DFT results

According to GGA-PBE, AgCu2Al (R-3m) (under 16 GPa) has a (V − V0)/V0 of -9.683 %.
At the r²SCAN level, InBSb2 (R3m) (under 4.5 GPa) shows a (V − V0)/V0 of -6.910 %.
According to PBE+D3(BJ), Au2AgIn2 (P3m1) (under 2 GPa) has a (V − V0)/V0 of -2.665 %.
At the GGA-PBE level, BaHfH6 (R-3m) (under 1.5 GPa) shows a (V − V0)/V0 of -1.786 %.
According to GGA-PBE, Ba2TiPbO6 (P4/mmm) (under 2.5 GPa) has a (V − V0)/V0 of -1.913 %.
According to GGA-PBE, ordered Ni2Ge0.5Si0.5 (P-6m2) (under 6 GPa) has a (V − V0)/V0 of -2.939 %.
According to GGA-PBEsol, K2NiF4-type Sr2ZrO4 (under 12 GPa) has a (V − V0)/V0 of -7.576 %.
At the GGA-PBEsol level, RuCo2Ni2Si10 (I4mm) (under 12 GPa) shows a (V − V0)/V0 of -5.652 %.
According to GGA-PBE, GaBAs2 (R3m) (at 6 GPa) has a (V − V0)/V0 of -6.095 %.
According to GGA-PBEsol, Mn4Co4CN (P4/mmm) (under 1.5 GPa) has a (V − V0)/V0 of -0.836 %.
According to PBE+D3(BJ), AlBP2 (P-3m1) (at 1 GPa) has a (V − V0)/V0 of -1.045 %.
According to GGA-PBE, ordered Sn0.2Si0.8C (P3m1) (under 6 GPa) has a (V − V0)/V0 of -2.963 %.
At the GGA-PBE level, Al2PBr (R-3m) (under 0.5 GPa) shows a (V − V0)/V0 of -1.033 %.
At the GGA-PBE level, AlB2P2Sb (P3m1) (at 2.5 GPa) shows a (V − V0)/V0 of -2.335 %.
At the GGA-PBEsol level, Hf2Ag (I4/mmm) (under 6 GPa) shows a (V − V0)/V0 of -4.259 %.
According to GGA-PBE, MnS (P6_3/mmc) (under 15 GPa) has a (V − V0)/V0 of -24.09 %.
According to GGA-PBEsol, BiFeO3 (R3m) (at 4 GPa) has a (V − V0)/V0 of -4.761 %.
According to r²SCAN, Ag2CuSn (P3m1) (under 8 GPa) has a (V − V0)/V0 of -7.576 %.
At the PBE+D3(BJ) level, ordered WSe0.5Te1.5 (P3m1) (under 3 GPa) shows a (V − V0)/V0 of -4.913 %.
At the LDA level, ordered CdSe0.5Te0.5 (P3m1) (under 4 GPa) shows a (V − V0)/V0 of -6.511 %.
According to GGA-PBEsol, BaPbH6 (R-3m) (under 8 GPa) has a (V − V0)/V0 of -15.26 %.
According to GGA-PBEsol, Au6CSi2 (P-62m) (under 4 GPa) has a (V − V0)/V0 of -4.216 %.
At the GGA-PBEsol level, CaSrSn2O6 (P4/mmm) (at 4 GPa) shows a (V − V0)/V0 of -2.345 %.
According to GGA-PBEsol, BaCrSb2 (I4/mmm) (under 4.5 GPa) has a (V − V0)/V0 of -8.053 %.
At the rev-vdW-DF2 level, GeBi4Te7 (P-3m1) (under 2 GPa) shows a (V − V0)/V0 of -4.725 %.
At the rev-vdW-DF2 level, PdMoTe4 (P-3m1) (under 2 GPa) shows a (V − V0)/V0 of -3.603 %.
At the GGA-PBEsol level, Al2PAs (R3m) (at 1.5 GPa) shows a (V − V0)/V0 of -1.805 %.
At the GGA-PBEsol level, ordered CuIn0.5Al0.5O2 (P-6m2) (under 6 GPa) shows a (V − V0)/V0 of -3.889 %.
At the r²SCAN level, ZnGaAlSe4 (I-4) (under 1 GPa) shows a (V − V0)/V0 of -2.131 %.
At the GGA-PBEsol level, TaVO5 (I4mm) (under 4 GPa) shows a (V − V0)/V0 of -2.725 %.
At the r2SCAN+D3(BJ) level, InB2N2Sb (P3m1) (under 3 GPa) shows a (V − V0)/V0 of -2.453 %.
At the GGA-PBEsol level, PbZnSe2 (R3m) (under 4.5 GPa) shows a (V − V0)/V0 of -9.275 %.